Computed values

We ran DFT-PBEsol on SrTl2P2 in P63/mmc and found that its bulk elastic modulus is 48 GPa.

When Cr6AlSi in P4/mmm is calculated with DFT-r2SCAN (remark: doubtful), the C13 is 62.68 GPa, the C33 is 249.9 GPa, the C44 is 106.1 GPa, the largest single-site spin moment (m_max) is 2.436 μB, the Poisson's ratio (Hill) is 0.189 and the longitudinal wave speed cL in a polycrystal is 6.401 km s⁻¹.

When NaBiZr2O6 in C2/m is calculated with MACE-MPA-0 (machine-learned potential), the arithmetic mean of the Voigt and Reuss shear moduli is 30.56 GPa, the VRH-averaged elastic modulus E is 77.28 GPa, the Poisson's ratio (Hill) is 0.264, the longitudinal wave speed cL in a polycrystal is 4.475 km s⁻¹, the polycrystalline transverse sound velocity is 2.533 km s⁻¹ and the Debye temperature derived from elastic moduli is 321.2 K.

We ran PET-OMAD-S (machine-learned potential) on NbTa4PtAl2 in Pm and found that its enthalpy of formation is -0.28 eV per atom.